formula & symmetry & functional & Eg^dir − Eg (HSE06+SOC) [eV] \\
\hline
ZrTi2O6 & P1 & HSE06 with spin-orbit coupling & 0.01 \\